We ran RPBE ΔSCF on r2SCAN+rVV10 geometries on a surface Ni atom (bonded to H, 6 Al and 4 Ni, and to Si of the adsorbate; level with the adsorbate-free surface's top heavy atom) beside intact adsorbed SiH3 on pristine NiAl(110) (surface concentration Γ = 1.08 nm⁻²) (remark: its lab check passed, but had no case like this) and found that its nickel 2p3/2 electron binding energy below the Fermi level after calibration against a single experimental peak is 853.06 eV and its binding energy offset of the nickel 2p3/2 photoemission peak from the substrate's own peak is 0.19 eV.
We ran PBEsol ΔSCF on r2SCAN+rVV10 geometries on a surface Ni atom (bonded to 4 Si, and to Si of the adsorbate; level with the adsorbate-free surface's top heavy atom) beside reacted Si2H6 (split into H4Si2 (on Ni) and 2 × H (on Si)) on bare NiSi(010), in the setting Pnma, whose b is the shortest axis (coverage 0.89 per nm²) (remark: its lab check passed, but had no case like this; the thin slab distorts; the surface is metastable, as it has a lower form; its calibration, in a metal, may not carry over; other products may be lower) and found that its nickel 2p3/2 electron binding energy below the Fermi level after calibration against a single experimental peak is 853.28 eV.